Simulation summary

Al7Cu4CoIr4 (Cmm2, no. 35), ε_biax = -2.25% in the (100) plane by PBEsol → magnetization M 0.13 μB per atom
NiMn (Amm2, no. 38), under uniaxial strain of +1% in the [010] direction by LDA → magnetization M 0.00 μB per atom
Co4LuB (P6/mmm, no. 191), FM by PBE → magnetization M 0.60 μB per atom [observed: Co4LuB (P6/mmm): saturation moment per atom 0.357 μB]
CrTiBa2O6 (P3m1, no. 156) by r2SCAN → magnetization M 0.20 μB per atom
Gd2MgGe2 (P4/mbm, no. 127), under uniaxial strain of -0.75% in the [001] direction by PBE → magnetization M 2.83 μB per atom
FeMnY2O6 (Fm-3m, no. 225) by PBE+U → magnetization M 0.81 μB per atom
ordered Co3Ge0.5Si0.5 (P4/mmm, no. 123) by LDA → magnetization M 0.34 μB per atom
Ag3CdNiSe4 (P-43m), spins alternating (110) planes by PBEsol → magnetization M 0.00 μB per atom
Mn2SbPb (P-6m2) by PBEsol → magnetization M 1.59 μB per atom
SnGaMn6 (P-6m2, no. 187) by revPBE → magnetization M 1.16 μB per atom
ZnMn2CdTe4 (R3m, no. 160), under uniaxial strain of +0.8% in the [11-20] direction by PW91 → magnetization M 1.25 μB per atom
MnNbBi2 (P-3m1) by PBE → magnetization M 0.95 μB per atom
NbMnI6 (P-31m, no. 162) by rev-vdW-DF2 → magnetization M 0.50 μB per atom
ordered MnSe0.5Te0.5 (P-6m2, no. 187) by revPBE → magnetization M 0.00 μB per atom
MnCrSb2 (P-3m1, no. 164) by PBE → magnetization M 1.44 μB per atom
ZnMn3N (Pm-3m, no. 221) by r2SCAN → magnetization M 1.79 μB per atom